First-principles data

an extra C atom at an interstitial site in a stack of amorphous HfO2 between TiN(001) electrodes (interface 1, outermost electrode plane, sheet density 8.6×10¹³ cm⁻²) was studied in HSE06 (remark: one site in one model; only its sign was checked against measurements), where its change in electron barrier height, ΔΦB,n (positive = higher EWF) equals 0.17 eV.